| formula | case | functional | Fermi-referenced Ir 4f7/2 XPS binding energy calibrated to a single measured peak [eV] | Ir 4f7/2 core-level shift with respect to the substrate line [eV] |
|---|---|---|---|---|
| pristine Ir(111) | surface Ir atom (bonded to 9 Ir, and to S of the adsorbate; 0.1 Å above the adsorbate-free surface's top heavy atom; one of 2 alike) beside intact adsorbed SO2, coverage 0.98 per nm² | PBEsol ΔSCF on r²SCAN+rVV10 geometries | 60.54 | -0.27 |